DFT results

| Crystal | Symmetry | System | Method | Remark | Result | experiment |
|---|---|---|---|---|---|---|
| trigonal Nb2PbO6 | P-31m, No. 162 | - | GGA-PBEsol | - | hole mass (harmonic mean over directions) 0.650 m_e; shear modulus (Hill average) 43.02 GPa; Young's modulus (Hill average) 113.2 GPa; elastic constant C11 232.1 GPa; elastic constant C12 125.7 GPa | Nb2PbO6 (phase not stated): Young's modulus 35 GPa (ceramic, 298 K) |
| orthorhombic AlGaInAs3 | Imm2, No. 44 | - | WC | - | hole mass (harmonic mean over directions) 0.083 m_e | - |
| cubic SrCsCl3 | Pm-3m, No. 221 | fixed CsCdCl3 cell | GGA-PBEsol | doubtful | hole mass (harmonic mean over directions) 0.766 m_e | - |
| trigonal GaInScN3 | P3m1, No. 156 | - | GGA-PBEsol | - | hole mass (harmonic mean over directions) 0.672 m_e; shear modulus (Hill average) 104.8 GPa; Young's modulus (Hill average) 268.3 GPa; elastic constant C11 374.3 GPa; elastic constant C12 140.5 GPa | - |